* Cr2Al, thin film exposing the (110) face, ≈8 Å thick, Al → Mg substitution at the outermost Al sites: PBEsol electronic density of states near the Fermi level (within about 0.2 eV) 1.155 states/eV per atom
* ordered Nb0.25Ta0.75Se2 (space group C2/m, no. 12): PBEsol volume 21.4 A^3/atom
* CdTiBr3Cl3, free-standing 2D crystal: r2SCAN EA 5.62 eV
* RhCo (space group P-6m2, no. 187), Ni substituting for Co, biaxial ε∥ = +2% on (0001), 5.56% Ni: PBEsol unit-cell parameter a 2.672 Å, cell length c 4.084 Å, mean dopant-site bond length (CN = 12) 2.618 Å, lattice volume change on a per-atom basis -0.057 %
* ordered Ga0.5Al0.5 (space group R-3m, no. 166), Si substituting for Al, 1/16 substitution: LDA (remark: doubtful: it includes the strain energy of another functional's geometry) substitution energy E_sub 0.57 eV
* RuCuAl4 (space group R-3m, no. 166), neutral Ru monovacancy, simulation box of 24 atoms: r2SCAN electronic density of states near the Fermi level (within about 0.4 eV) 0.381 states/eV per atom
* TiMoC2 (space group R-3m, no. 166), (10-10) facet, 5.3 Å slab: PW91 electronic density of states near the Fermi level (within about 0.2 eV) 0.544 states/eV per atom
* HfTaNbC3 (space group I4mm, no. 107): PBEsol C33 679.1 GPa, C44 185.0 GPa, ν_VRH 0.211, polycrystalline longitudinal elastic wave velocity vl 7.064 km/s, transverse elastic wave velocity in the polycrystal 4.277 km/s, elastic Debye temperature θD 626.3 K
* ordered CuS0.5Te0.5 (space group P4mm, no. 99), free-standing 2D crystal, N = 2 layers: LDA electronic density of states near the Fermi level (within about 0.2 eV) 0.631 states/eV per atom
* HfSnS4 (space group Imma), (110) surface, 10.4 Å film: r2SCAN computed band gap 1.43 eV
* CuPt-type GaAs0.5Sb0.5, (11-20) facet, 6.3 Å slab: PBE computed band gap 0.25 eV; vs measured: bulk GaAs0.5Sb0.5 (alloy, F-43m): band gap 0.81 eV
* CsBi2 (space group Fd-3m, no. 227), Mg substituting for Bi, 1/16 substitution: PBEsol electronic density of states near the Fermi level (within about 0.4 eV) 0.449 states/eV per atom